Simulation summary

Q: What does RPBE//rev-vdW-DF2 give for RhCl adsorbed on the Rh(111) surface precovered with 15.9 × 10^14 Si atoms/cm² (1.01 nm² cell) (remark: the same calculation in rev-vdW-DF2 missed its lab check on clean surfaces)?
A: The E_form (ref. Rh(s), HCl(g), H₂(g)) is -1.32 eV and the change in adsorbate binding energy from the clean surface (positive = weakened, negative = strengthened) is -1.86 eV.

Q: What does DFT-r2SCAN give for the O-site Cl dopant in low-density a-InGaZnO₄ (4.75 g/cc) (at an O site originally bonded to Zn at 1.95 Å, Zn at 2.00 Å, Zn at 2.05 Å, In at 2.06 Å, Fermi level at the conduction band minimum, against ½Cl2 and ½O2) (remark: a learned potential made the glass; not checked against measurements; one site in one model; includes a lasting rearrangement of the glass)?
A: The defect formation energy, q = +1 is 1.07 eV.

Q: What does r2SCAN+rVV10//rev-vdW-DF2 give for MoHO₂Cl on the (110) surface of molybdenum (remark: the same calculation in rev-vdW-DF2 missed its lab check)?
A: The energy of formation from Mo(s), HCl(g), H₂O(g) and H₂(g) is -4.55 eV.

Task: estimate the HISS result for self-trapped holes (a peroxide at charge +2) in amorphous In-Zn oxide (In:Zn = 1:5) (on atoms within a few Å of an O site at the top of the valence band, originally bonded to Zn at 1.89 Å, Zn at 1.91 Å, Zn at 1.93 Å, Fermi level at the conduction band minimum, against the perfect film) (remark: a learned potential made the glass; not checked against measurements, and a related check on crystals missed; one site in one model).
Answer: defect formation energy, q = +2 4.30 eV

Q: What does DFT-r2SCAN give for molecular O₂ at an interstitial site in a-In-Zn-O (In:Zn atomic ratio 1:3) (at a site beside a void where it rests at charge 0 as a triplet O2 molecule, with O bonded to Zn at 2.23 Å, and O bonded to In at 2.48 Å, Fermi level at the conduction band minimum, against O2 gas) (remark: a learned potential made the glass; not checked against measurements, and a related check on crystals missed; without dispersion; one site in one model; in a larger cell the conduction band may take its electrons)?
A: The defect formation energy, q = -2 is 0.54 eV.

Q: What does rev-vdW-DF2 give for atomic H adsorbed on Ru/Si-terminated CsCl-type RuSi(110) precovered with 1.2 dmbd per nm² (1.7 nm² cell, dmbd: 2,3-dimethylbutadiene) (remark: this method missed its lab check on clean surfaces)?
A: The ΔEf (vs. H₂(g)) is -0.31 eV.

Task: estimate the optB88-vdW//rev-vdW-DF2 result for AlH(CH3CH(CH3)O) adsorbed on Al-terminated γ-TiAl(110) (remark: the same calculation in rev-vdW-DF2 missed its lab check).
Answer: energy of formation from Al(s), CH₄(g), H₂O(g) and H₂(g) -0.29 eV

Q: What does RPBE//rev-vdW-DF2 give for Ru(101̄1) with adsorbed cyclo-C(CH₂CH₃)CH(O)CHCHCHCH (remark: the same calculation in rev-vdW-DF2 missed its lab check)?
A: The E_f [CH₄(g)/H₂O(g)/H₂(g) reference] is 8.79 eV.